First-principles data

Crystal  Space group  Theory  Result
KMgSb  P4/nmm  r2SCAN+rVV10  calculated band gap 1.72 eV
MgSc<sub>2</sub>Te<sub>6</sub>W  P1, no. 1  r2SCAN+rVV10  ΔH<sub>f</sub> -0.92 eV/atom